Simulation summary

Er1 O5 Re1 (I-4); PBE0; ΔH_f -2.3 eV per atom